Formula  Symmetry  Case  Theory  Remark  Energy of formation [eV/atom]
Mg3Y2CuAu  C2, No. 5  C2 configuration  AM05  doubtful: it includes the strain energy of another functional's geometry  -0.3
Zr2Ni2Cu  C2/c, No. 15  -  BLYP  doubtful: it includes the strain energy of another functional's geometry  -0.4
Rb4CsH5  R-3m, No. 166  -  PBEsol  -  -0.2
Cd3Hg2ZnTe6  P3m1, No. 156  -  MACE-MPA-0 (machine-learned potential)  -  -0.4
MgFe6As4  P-6m2, No. 187  -  PBEsol  -  -0.2
Sc4BSb2  I4/mmm, No. 139  -  SevenNet-0 (machine-learned potential)  -  -0.8
In3GaTeSe2S  Cm, No. 8  ordered, space group Cm, 50% unlike pairs  r2SCAN+D3(BJ)  -  -0.6
HfVSb  I4/mmm, No. 139  -  LDA  -  -0.4
Tl3ClBr2  P-3m1, No. 164  -  HSE06  -  -1.0
Hf4MgC2As  P-6m2  -  rMS-RPBEl  doubtful: it includes the strain energy of another functional's geometry  -0.8
HgFeRh4Al2  P4/mmm, No. 123  -  N12  -  -0.5
TaW2Ga  Ama2, No. 40  -  N12  -  -0.1
As2SSe2  C2/m, No. 12  -  PET-OMAD-S+D3(BJ) (machine-learned potential)  -  -0.2
GaSCl  P2_1/m, No. 11  -  N12  doubtful: it includes the strain energy of another functional's geometry  -0.9
Cu3O2  R-3m, No. 166  -  LDA  doubtful: it includes the strain energy of another functional's geometry  -0.5
FeAu5Ag2  I4/mmm, No. 139  -  HSE06  doubtful: it includes the strain energy of another functional's geometry  0.0